{"formula": "rhombohedral lanthanum aluminium oxide", "sg": "R-3c, no. 167", "case": "temperature: 600", "xc": "Boltzmann equation in the hybrid HSE06", "HSE06-BTE ⟨κ_l⟩ at 600 K [W/m·K]": 4.98, "smallest principal value of the HSE06 BTE lattice thermal conductivity tensor at 600 K [W/m·K]": 4.64, "ratio of largest to smallest principal lattice thermal conductivity at 600 K from the phonon Boltzmann equation at the HSE06 level": 1.22, "mean frequency-normalised phonon linewidth at 600 K from HSE06 Boltzmann transport [%]": 4.90, "relative coherence contribution to the lattice thermal conductivity at 600 K (BTE, HSE06) [%]": 20.00}
{"formula": "rocksalt ytterbium(II) oxide", "case": "temperature: 600", "xc": "Boltzmann equation in the hybrid HSE06", "HSE06-BTE ⟨κ_l⟩ at 600 K [W/m·K]": 5.17, "smallest principal value of the HSE06 BTE lattice thermal conductivity tensor at 600 K [W/m·K]": 5.17, "ratio of largest to smallest principal lattice thermal conductivity at 600 K from the phonon Boltzmann equation at the HSE06 level": 1.00, "mean frequency-normalised phonon linewidth at 600 K from HSE06 Boltzmann transport [%]": 7.20, "relative coherence contribution to the lattice thermal conductivity at 600 K (BTE, HSE06) [%]": 3.00}